Formula  Symmetry  Case  Method  Result
cesium nickel rhodium sulfide (Cs₂NiRhS₄)  P2/c  uniaxially strained by -3% along [010]  r2SCAN meta-GGA  maximum first-shell Cs–neighbour separation r_max 3.707 Å; mean transverse normal strain 0.759 %
cesium lithium rhodium oxide (Cs₂Li₂RhO₄)  Immm  biaxially strained by +1% in the (001) plane  r2SCAN meta-GGA  maximum first-shell Cs–neighbour separation r_max 3.716 Å; strain perpendicular to the (001) plane -0.505 %